DFT results

Calculations on tetragonal (P42/nmc) Hf0.5Zr0.5O2 with Ge on 6.25% of the cation sites (clamped to the polar phase's (001) plane at -1% biaxial strain, in its own lowest orientation, one quasi-random Hf15Zr15Ge2O64 cell) with DFT (r2SCAN) (remark: not checked against measurements; the tetragonal cell has distorted in this method) yield a shortest cell edge in the pseudocubic setting of 4.978 angstrom, a middle pseudocubic lattice parameter of 5.101 angstrom and a longest pseudocubic lattice parameter of 5.249 angstrom.

With DFT (PBEsol), we obtain for antipolar Pbca-ZrO₂ with 3.12% of the host cations replaced by zinc and 1.56% of the oxygen sites left vacant to compensate (stress-free, one quasi-random Zr31ZnO63 cell) (remark: not checked against measurements) a shortest cell edge in the pseudocubic setting of 5.019 angstrom, a middle pseudocubic lattice parameter of 5.083 angstrom and a longest pseudocubic lattice parameter of 5.240 angstrom.

Calculations on tetragonal (P42/nmc) HfO2 with In on 6.25% of the cation sites and Ta on 6.25% of the cation sites (stress-free, one quasi-random Hf28In2Ta2O64 cell) with DFT (r2SCAN) (remark: not checked against measurements) yield a shortest cell edge in the pseudocubic setting of 5.068 angstrom, a middle pseudocubic lattice parameter of 5.070 angstrom and a longest pseudocubic lattice parameter of 5.225 angstrom.

With DFT (LDA), we obtain for ZrO₂ in the tetragonal P42/nmc structure with Dy replacing 12.5% of the cations, charge-balanced by vacancies on 3.12% of the O sites (stress-free, one quasi-random Zr28Dy4O62 cell) (remark: not checked against measurements) a shortest cell edge in the pseudocubic setting of 5.070 angstrom, a middle pseudocubic lattice parameter of 5.074 angstrom and a longest pseudocubic lattice parameter of 5.091 angstrom.

With DFT (LDA), we obtain for HfO₂:Ca (3.12 cat%) in the monoclinic P21/c phase with compensating V_O on 1.56% of sites (stress-free, one quasi-random Hf31CaO63 cell) (remark: not checked against measurements) a shortest cell edge in the pseudocubic setting of 5.060 angstrom, a middle pseudocubic lattice parameter of 5.145 angstrom and a longest pseudocubic lattice parameter of 5.227 angstrom.

With DFT (LDA), we obtain for t-phase ZrO₂ (space group P42/nmc) with 6.25 cation% La and 3.12 cation% Mo (stress-free, one quasi-random Zr29La2MoO64 cell) (remark: not checked against measurements) a shortest cell edge in the pseudocubic setting of 5.074 angstrom, a middle pseudocubic lattice parameter of 5.074 angstrom and a longest pseudocubic lattice parameter of 5.140 angstrom.

Calculations on tetragonal (P42/nmc) ZrO2 with La on 3.12% of the cation sites, Y on 3.12% of the cation sites and compensating vacancies on 1.56% of the O sites (stress-free, one quasi-random Zr30LaYO63 cell) with DFT (PBEsol) (remark: not checked against measurements) yield a shortest cell edge in the pseudocubic setting of 5.095 angstrom, a middle pseudocubic lattice parameter of 5.098 angstrom and a longest pseudocubic lattice parameter of 5.183 angstrom.

With hybrid DFT (HSE06), we obtain for monoclinic (P21/c) Hf0.5Zr0.5O2 with Ce on 6.25% of the cation sites (stress-free, one quasi-random Hf15Zr15Ce2O64 cell) (remark: not checked against measurements) a shortest cell edge in the pseudocubic setting of 5.166 angstrom, a middle pseudocubic lattice parameter of 5.202 angstrom and a longest pseudocubic lattice parameter of 5.341 angstrom.

Calculations on Hf₀.₅Zr₀.₅O₂:Ba (3.12 cat%) in the monoclinic P21/c phase with compensating V_O on 1.56% of sites (clamped to the polar phase's (111) plane at -1% biaxial strain, in its own lowest orientation, one quasi-random Zr16Hf15BaO63 cell) with DFT (r2SCAN) (remark: not checked against measurements; the monoclinic phase is strongly distorted) yield a shortest cell edge in the pseudocubic setting of 5.094 angstrom, a middle pseudocubic lattice parameter of 5.182 angstrom and a longest pseudocubic lattice parameter of 5.416 angstrom.

Calculations on the P21/c monoclinic phase of ZrO₂ with Lu dopants on 6.25% of cation sites and Nb co-dopants on 6.25% (stress-free, one quasi-random Zr28Lu2Nb2O64 cell) with r²SCAN+rVV10 (remark: not checked against measurements) yield a shortest cell edge in the pseudocubic setting of 5.124 angstrom, a middle pseudocubic lattice parameter of 5.232 angstrom and a longest pseudocubic lattice parameter of 5.285 angstrom.

Calculations on tetragonal (P42/nmc) ZrO2 with Si on 6.25% of the cation sites (clamped to the polar phase's (001) plane at +2% biaxial strain, in its own lowest orientation, one quasi-random Zr30Si2O64 cell) with DFT (PBEsol) (remark: not checked against measurements; the tetragonal cell is distorted, and is tetragonal only on average) yield a shortest cell edge in the pseudocubic setting of 5.017 angstrom, a middle pseudocubic lattice parameter of 5.139 angstrom and a longest pseudocubic lattice parameter of 5.396 angstrom.

With DFT (PBEsol), we obtain for polar orthorhombic HfO₂ (space group 29) with cation-site Ba at 3.12% and compensating O vacancies on 1.56% of the O sublattice (clamped to the polar phase's (111) plane at +1% biaxial strain, in its own lowest orientation, one quasi-random Hf31BaO63 cell) (remark: not checked against measurements) a shortest cell edge in the pseudocubic setting of 5.042 angstrom, a middle pseudocubic lattice parameter of 5.082 angstrom and a longest pseudocubic lattice parameter of 5.272 angstrom.

With DFT (LDA), we obtain for Hf₀.₅Zr₀.₅O₂:Zn (3.12 cat%) in the monoclinic P21/c phase with compensating V_O on 1.56% of sites (clamped to the polar phase's (001) plane at +2% biaxial strain, in its own lowest orientation, one quasi-random Zr16Hf15ZnO63 cell) (remark: not checked against measurements) a shortest cell edge in the pseudocubic setting of 5.091 angstrom, a middle pseudocubic lattice parameter of 5.095 angstrom and a longest pseudocubic lattice parameter of 5.294 angstrom.

Calculations on polar orthorhombic HfO₂ (space group 29) with cation-site Ca at 3.12% and compensating O vacancies on 1.56% of the O sublattice (clamped to the polar phase's (001) plane at +2% biaxial strain, in its own lowest orientation, one quasi-random Hf31CaO63 cell) with DFT (LDA) (remark: not checked against measurements) yield a shortest cell edge in the pseudocubic setting of 4.919 angstrom, a middle pseudocubic lattice parameter of 5.080 angstrom and a longest pseudocubic lattice parameter of 5.289 angstrom.

With DFT (r2SCAN), we obtain for monoclinic (P21/c) Hf0.5Zr0.5O2 with Si on 6.25% of the cation sites (clamped to the polar phase's (111) plane at +1% biaxial strain, in its own lowest orientation, one quasi-random Hf15Zr15Si2O64 cell) (remark: not checked against measurements; the monoclinic phase is strongly distorted) a shortest cell edge in the pseudocubic setting of 5.051 angstrom, a middle pseudocubic lattice parameter of 5.215 angstrom and a longest pseudocubic lattice parameter of 5.428 angstrom.

Calculations on HfO₂ in the orthorhombic Pbcn structure with 12.5% La and 12.5% Ta substitution on the cation sublattice (stress-free, one quasi-random Hf24La4Ta4O64 cell) with DFT (r2SCAN) (remark: not checked against measurements) yield a shortest cell edge in the pseudocubic setting of 4.996 angstrom, a middle pseudocubic lattice parameter of 5.247 angstrom and a longest pseudocubic lattice parameter of 5.707 angstrom.

Calculations on tetragonal (P42/nmc) HfO2 with Al on 12.5% of the cation sites and compensating vacancies on 3.12% of the O sites, with the dopants filling adjacent cation planes in turn, normal to the polar phase's a axis (stress-free, Hf28Al4O62 cell) with DFT (LDA) (remark: not checked against measurements; the tetragonal cell is distorted, and is tetragonal only on average) yield a shortest cell edge in the pseudocubic setting of 4.967 angstrom, a middle pseudocubic lattice parameter of 5.017 angstrom and a longest pseudocubic lattice parameter of 5.069 angstrom.

With DFT (r2SCAN), we obtain for monoclinic (P21/c) Hf0.5Zr0.5O2 (clamped to the polar phase's (111) plane at -2% biaxial strain, in its own lowest orientation, one quasi-random Hf16Zr16O64 cell) (remark: not checked against measurements; the monoclinic phase is strongly distorted) a shortest cell edge in the pseudocubic setting of 5.055 angstrom, a middle pseudocubic lattice parameter of 5.169 angstrom and a longest pseudocubic lattice parameter of 5.372 angstrom.

Calculations on ZrO₂ in the tetragonal P42/nmc structure with Sc replacing 6.25% of the cations, charge-balanced by vacancies on 1.56% of the O sites (clamped to the polar phase's (111) plane at +1% biaxial strain, in its own lowest orientation, one quasi-random Zr30Sc2O63 cell) with DFT (LDA) (remark: not checked against measurements) yield a shortest cell edge in the pseudocubic setting of 5.049 angstrom, a middle pseudocubic lattice parameter of 5.053 angstrom and a longest pseudocubic lattice parameter of 5.130 angstrom.

Calculations on monoclinic (P21/c) Hf0.5Zr0.5O2 with Al on 6.25% of the cation sites, Y on 6.25% of the cation sites and compensating vacancies on 3.12% of the O sites (stress-free, one quasi-random Hf14Zr14Al2Y2O62 cell) with DFT (LDA) (remark: not checked against measurements) yield a shortest cell edge in the pseudocubic setting of 5.097 angstrom, a middle pseudocubic lattice parameter of 5.142 angstrom and a longest pseudocubic lattice parameter of 5.226 angstrom.

With DFT (PBEsol), we obtain for gadolinium–silicon co-doped tetragonal Hf₀.₅Zr₀.₅O₂ (P42/nmc), on 6.25% and 3.12% of cation sites respectively, with 1.56% of O sites vacant as compensation (stress-free, one quasi-random Zr15Hf14Gd2SiO63 cell) (remark: not checked against measurements) a shortest cell edge in the pseudocubic setting of 5.079 angstrom, a middle pseudocubic lattice parameter of 5.079 angstrom and a longest pseudocubic lattice parameter of 5.149 angstrom.

Calculations on antipolar o-ZrO₂ (Pbca) with Ge substituted at 18.8% of the cation sites (stress-free, one quasi-random Zr26Ge6O64 cell) with DFT (PBEsol) (remark: not checked against measurements) yield a shortest cell edge in the pseudocubic setting of 5.005 angstrom, a middle pseudocubic lattice parameter of 5.071 angstrom and a longest pseudocubic lattice parameter of 5.169 angstrom.

Calculations on Hf₀.₅Zr₀.₅O₂ in the antipolar Pbca phase with Al substituting on 6.25% of cation sites and O-site vacancies on 1.56% (compensating) plus 1.56% (uncompensated) of O sites (stress-free, one quasi-random Hf15Zr15Al2O62 cell) with r²SCAN+rVV10 (remark: not checked against measurements) yield a shortest cell edge in the pseudocubic setting of 4.995 angstrom, a middle pseudocubic lattice parameter of 5.048 angstrom and a longest pseudocubic lattice parameter of 5.208 angstrom.

With hybrid DFT (HSE06), we obtain for tetragonal P42/nmc Hf₀.₅Zr₀.₅O₂ with Ti substituting 6.25% of the cations (stress-free, one quasi-random Hf15Zr15Ti2O64 cell) (remark: not checked against measurements; the tetragonal cell is distorted, and is tetragonal only on average) a shortest cell edge in the pseudocubic setting of 5.063 angstrom, a middle pseudocubic lattice parameter of 5.065 angstrom and a longest pseudocubic lattice parameter of 5.215 angstrom.

Calculations on t-phase ZrO₂ (space group P42/nmc) with 6.25 cation% Gd and 6.25 cation% Ta (stress-free, one quasi-random Zr28Gd2Ta2O64 cell) with r²SCAN+rVV10 (remark: not checked against measurements) yield a shortest cell edge in the pseudocubic setting of 5.095 angstrom, a middle pseudocubic lattice parameter of 5.107 angstrom and a longest pseudocubic lattice parameter of 5.212 angstrom.

Calculations on P21/c ZrO₂ co-doped with 6.25% Gd and 3.12% Ge on the cation sublattice, charge-compensated by vacancies on 1.56% of O sites (stress-free, one quasi-random Zr29Gd2GeO63 cell) with hybrid DFT (HSE06) (remark: not checked against measurements) yield a shortest cell edge in the pseudocubic setting of 5.183 angstrom, a middle pseudocubic lattice parameter of 5.210 angstrom and a longest pseudocubic lattice parameter of 5.345 angstrom.

Calculations on antipolar Pbca-Hf₀.₅Zr₀.₅O₂ with 12.5% of the host cations replaced by aluminum and 3.12% of the oxygen sites left vacant to compensate (stress-free, one quasi-random Hf14Zr14Al4O62 cell) with DFT (r2SCAN) (remark: not checked against measurements) yield a shortest cell edge in the pseudocubic setting of 4.995 angstrom, a middle pseudocubic lattice parameter of 5.049 angstrom and a longest pseudocubic lattice parameter of 5.188 angstrom.

Calculations on HfO₂ in the orthorhombic Pbcn structure with 6.25% Gd and 6.25% Ta substitution on the cation sublattice (stress-free, one quasi-random Hf28Gd2Ta2O64 cell) with DFT (PBEsol) (remark: not checked against measurements) yield a shortest cell edge in the pseudocubic setting of 4.931 angstrom, a middle pseudocubic lattice parameter of 5.205 angstrom and a longest pseudocubic lattice parameter of 5.716 angstrom.

Calculations on antipolar o-ZrO₂ (Pbca) with Ti substituted at 37.5% of the cation sites (stress-free, one quasi-random Zr20Ti12O64 cell) with DFT (PBEsol) (remark: not checked against measurements) yield a shortest cell edge in the pseudocubic setting of 4.892 angstrom, a middle pseudocubic lattice parameter of 4.969 angstrom and a longest pseudocubic lattice parameter of 5.140 angstrom.

Calculations on HfO₂:Nd (6.25 cat%) in the monoclinic P21/c phase with compensating V_O on 1.56% of sites (clamped to the polar phase's (001) plane at -2% biaxial strain, in its own lowest orientation, one quasi-random Hf30Nd2O63 cell) with DFT (PBEsol) (remark: not checked against measurements) yield a shortest cell edge in the pseudocubic setting of 4.940 angstrom, a middle pseudocubic lattice parameter of 5.149 angstrom and a longest pseudocubic lattice parameter of 5.359 angstrom.

Calculations on polar orthorhombic HfO₂ (space group 29) with cation-site Mg at 3.12% and compensating O vacancies on 1.56% of the O sublattice (clamped to the polar phase's (001) plane at -2% biaxial strain, in its own lowest orientation, one quasi-random Hf31MgO63 cell) with r²SCAN+rVV10 (remark: not checked against measurements) yield a shortest cell edge in the pseudocubic setting of 4.915 angstrom, a middle pseudocubic lattice parameter of 5.118 angstrom and a longest pseudocubic lattice parameter of 5.245 angstrom.

With DFT (PBEsol), we obtain for antipolar orthorhombic ZrO₂ (Pbca) with 12.5 cat.% Y, 6.25 cat.% Ti and charge-compensating oxygen vacancies (3.12% of O sites) (stress-free, one quasi-random Zr26Y4Ti2O62 cell) (remark: not checked against measurements) a shortest cell edge in the pseudocubic setting of 5.056 angstrom, a middle pseudocubic lattice parameter of 5.115 angstrom and a longest pseudocubic lattice parameter of 5.248 angstrom.